Computed values

| Crystal | Case | Functional | Remark | Out-of-plane polar cation-anion offset in cation plane 8 [Å] |
|---|---|---|---|---|
| short-circuited Mo(110)/Hf0.5Zr0.5O2(001)/Mo(110) capacitor with a polar Pca2_1 film | 8 cation planes thick, ordered alloy, bcc Mo strained to fit the film, abrupt single-domain model, polarization counted from cubic fluorite, with 1/2 O added and 1/2 H added for each outermost cation at its top interface, polarized toward the top interface, planes counted from the interface that the polarization points away from | r2SCAN+rVV10 | not checked against measurements | 0.29 |
| W(110)/w-AlN(0001)/W(110) capacitor in short circuit | 8 cation planes thick, bcc W strained to fit the film, abrupt single-domain model, polarized from bottom to top, with one N moved from the film's outermost layer into the electrode at the bottom interface, one per 42 Å², neutral cell, planes counted from the interface that the polarization points away from | r2SCAN+rVV10 | not checked against measurements | 0.64 |